Computed values

| crystal | space group | system | method | result |
|---|---|---|---|---|
| In5GaAs4Sb2 | Pmm2 | Sn substituting for In (site 1 of 5), 1 in 10 | r2SCAN+rVV10 | theoretical energy of the lowest unoccupied state relative to the highest occupied state 0.000 eV |
| Ti6CoRu7Al2 | C2, No. 5 | - | PBEsol | bulk elastic modulus 228 GPa |